The (1 0 0) surface plane of NpOSe [P4/nmm] (9.5-Å-thick slab) was studied in SevenNet-0 (machine-learned potential), where its specific surface energy equals 0.84 J m⁻².

Within AM05, the (0 0 1) surface plane of GeO2 [C2/m] (10.6-Å-thick slab) (remark: doubtful: it includes the strain energy of another functional's geometry) is found to have a specific surface energy of 0.52 J m⁻².

Within r2SCAN, the (10-10) surface plane of ScHf2N3 [P-3m1] (8.2-Å-thick slab) is found to have a specific surface energy of 3.12 J m⁻².

The (1 0 1) surface plane of SrSc2In3 [P4/mmm] (10.4-Å-thick slab) was studied in HSE06 (remark: doubtful: it includes the strain energy of another functional's geometry), where its specific surface energy equals 0.93 J m⁻².

The (0 0 1) surface plane of PBr5 [Pbcm] (8.4-Å-thick slab) was studied in r2SCAN (remark: doubtful: it includes the strain energy of another functional's geometry), where its specific surface energy equals 0.08 J m⁻².

The (0 1 0) surface plane of Fe3Si4 [C2/m] (7.2-Å-thick slab) was studied in SevenNet-l3i5 (machine-learned potential), where its specific surface energy equals 2.10 J m⁻².

Within PBEsol, the (100) surface of AgZn2BO4 [I-42m] (7.1 Å film) is found to have a specific surface energy of 1.47 J m⁻².

Within PBEsol, the (11-20) surface of ThSi2 [P6/mmm] (12.3 Å film) is found to have a specific surface energy of 1.16 J m⁻².

Within r2SCAN, the (0 0 1) surface plane of MgHfSb [P4/nmm] (7.3-Å-thick slab) is found to have a specific surface energy of 0.60 J m⁻².

The (110) surface of Co2Ni2GeSi3 [Fmm2] (11.0 Å film) was studied in LDA (remark: doubtful: it includes the strain energy of another functional's geometry), where its specific surface energy equals 1.54 J m⁻².

Within LDA, the (0 1 0) surface plane of La2C2O [C2/c] (8.6-Å-thick slab) (remark: doubtful: it includes the strain energy of another functional's geometry) is found to have a specific surface energy of 0.96 J m⁻².

The (1 0 0) surface plane of La2YSb2 [P4/mbm] (12.5-Å-thick slab) was studied in optPBE-vdW (remark: doubtful: it includes the strain energy of another functional's geometry), where its specific surface energy equals 1.23 J m⁻².

Within r2SCAN, the (0 0 1) surface plane of TiGeO4 [P21/c] (9.8-Å-thick slab) is found to have a specific surface energy of 1.31 J m⁻².

Within HSEsol+SOC, the (110) surface of RuPt2Ni2Al5 [P4mm] (6.4 Å film) (remark: doubtful: it includes the strain energy of another functional's geometry) is found to have a specific surface energy of 1.81 J m⁻².

Within vdW-DF-C09, the (1 1 0) surface plane of Ba2PoMnO6 [Fm-3m] (11.6-Å-thick slab) (remark: not the ground state; doubtful: it includes the strain energy of another functional's geometry) is found to have a specific surface energy of 1.53 J m⁻².

Within HSE06, the (10-10) surface plane of Fr3OI [P63/mmc] (21.1-Å-thick slab) (remark: doubtful: it includes the strain energy of another functional's geometry) is found to have a specific surface energy of 0.07 J m⁻².